Simulation summary

## BaIn₂AgZn (I4mm), constrained to the BaMg₂AgZn lattice
HSE06 results
electronic density of states near the Fermi level (within about 0.2 eV): 0.452 states/eV per atom

## MgSnAsSb (R3m)
r2SCAN results
cell volume per atom: 30.9 Å³ per atom